## Mn2P [No. 140]
RPA@r²SCAN results
enthalpy of formation: -0.24 eV/atom

## TlSbSe [No. 8]
DFT-LDA results
remark: doubtful: it includes the strain energy of another functional's geometry
enthalpy of formation: -0.09 eV/atom

## ZrTa3Si2C6 [No. 156]
hybrid DFT (HSE06) results
remark: doubtful: it includes the strain energy of another functional's geometry
enthalpy of formation: -0.03 eV/atom

## Sc2Ni3 [No. 64]
DFT (r2SCAN) results
enthalpy of formation: -0.44 eV/atom

## Co2NiAl2 [No. 160]
hybrid DFT (HSE06) results
remark: doubtful
enthalpy of formation: -0.44 eV/atom

## Cu2NiAl2B2 [No. 65]
DFT (PBEsol) results
enthalpy of formation: -0.05 eV/atom

## Ag4CuCl5 [R3m]
AM05 results
remark: doubtful: it includes the strain energy of another functional's geometry
enthalpy of formation: -0.32 eV/atom

## Hg3S2Te [No. 9], Cc order
DFT (r2SCAN) results
remark: doubtful
enthalpy of formation: -0.18 eV/atom

## URh2Ge2 [No. 129]
DFT (r2SCAN) results
remark: not the ground state; doubtful
enthalpy of formation: -0.68 eV/atom

## TaFeNi2 [No. 123]
DFT (r2SCAN) results
enthalpy of formation: -0.12 eV/atom

## Sc5Ga3N8 [No. 10]
DFT (r2SCAN) results
enthalpy of formation: -1.41 eV/atom

## TaTi4S7Se3 [No. 156]
rev-vdW-DF2 results
enthalpy of formation: -1.32 eV/atom

## KYIn2I6 [No. 146]
SevenNet-l3i5 (machine-learned potential) results
enthalpy of formation: -1.17 eV/atom

## URh2Sn2 [No. 139]
hybrid DFT (HSE06) results
remark: not the ground state
enthalpy of formation: -0.70 eV/atom

## C10H6Cl6N2O2 [No. 2]
HSE06+D3(BJ) results
remark: doubtful: it includes the strain energy of another functional's geometry
enthalpy of formation: -0.25 eV/atom

## Cs6RbKHg4P4 [Cm]
DFT-LDA results
remark: doubtful: it includes the strain energy of another functional's geometry
enthalpy of formation: -0.22 eV/atom

## Ca5Tl4Sn [P4/mmm]
DFT (PBEsol) results
enthalpy of formation: -0.53 eV/atom

## Ba3NdZn4 [No. 123]
mBEEF results
remark: doubtful: it includes the strain energy of another functional's geometry
enthalpy of formation: -0.16 eV/atom

## PtCo2NiGe4 [No. 6]
r²SCAN+rVV10 results
enthalpy of formation: -0.26 eV/atom

## Ta8Pt [I4/mmm]
DFT (r2SCAN) results
enthalpy of formation: -0.21 eV/atom

## Y3Pd4As4 [No. 71]
DFT (r2SCAN) results
enthalpy of formation: -1.10 eV/atom

## Ca2ZrPt7P3 [No. 119]
DFT (r2SCAN) results
enthalpy of formation: -1.12 eV/atom

## BaPbSn2O6 [No. 38]
DFT (PBEsol) results
enthalpy of formation: -1.91 eV/atom

## In4Sn4Bi3Sb [No. 215]
PET-OMAD-S (machine-learned potential) results
enthalpy of formation: 0.12 eV/atom